DFT results

Compound	System	Theory	Remark	Ionization energy without geometry relaxation [eV]	Adiabatic ionization energy (AIE) [eV]	E(neutral) − E(anion) with both at the neutral equilibrium geometry [eV]	Electron affinity E(optimized neutral) − E(optimized anion) [eV]	Negative-ion vertical detachment energy [eV]
gaseous MoCp(NH2)2	name: diamido(cyclopentadienyl)molybdenum	ωB97M-V//ωB97X-D3(BJ)	not checked against measurements; a ground state's spin is unsure	6.34	5.99	0.30	0.47	0.49